Simulation summary

With r2SCAN on HSE06 geometries, we obtain for a substitutional Cl impurity at the As site (ClAs) in zinc-blende GaAs (charge +1, spin 1/2, about C3v symmetry, nucleus: Cl with 3 Ga at 2.58 to 2.60 Å, part of the defect, 3.04 Å from the atom with the most spin) (remark: this charge is never the stable one) a quadrupolar coupling constant CQ of chlorine-35 of 22.3 MHz and a N↑ − N↓ in the atom's Voronoi cell of 0.075 electrons.

With HSE, we obtain for the complex formed by a substitutional Cl impurity at the C site and a Si-site vacancy (ClC–VSi) in 4H-SiC (4H polytype, charge 0, spin 1/2, on the hexagonal site of C and the quasi-cubic site of Si, about C1 symmetry, nucleus: Cl with 3 Si at 2.26 to 2.28 Å, part of the defect, 3.02 Å from the atom with the most spin) a quadrupolar coupling constant CQ of chlorine-35 of 16.6 MHz, a quadrupole asymmetry parameter of 0.18, a N↑ − N↓ in the atom's Voronoi cell of 0.011 electrons, a Np↑ − Np↓ in the atom's PAW sphere of 0.001 electrons and a d-orbital spin population in the atom's PAW sphere of 0.003 electrons.